Computed values

We ran HSE06 with spin–orbit coupling on the InGaAs (In content 50%)/In₀.₁₈₇₅Al₀.₀₆₂₅Ga₀.₇₅As heterojunction (substrate: In₀.₂₅Al₀.₇₅As(001)) and found that its electron barrier from the first layer into the second is 0.171 eV, its hole barrier from the first layer into the second is 0.0875 eV, its computed first layer's gap is 0.727 eV and its computed second layer's gap is 0.985 eV.